First-principles data

Within GGA-PBEsol, the sodium titanium tungsten nitride Na2TiWN4 (I-4) (remark: doubtful) is found to have a hole mass (harmonic mean over directions) of 1.451 m_e.
Within LDA, Kr (Fm-3m) (+1% biaxial strain in the (111) plane) (remark: doubtful) is found to have a hole mass (harmonic mean over directions) of 2.800 m_e.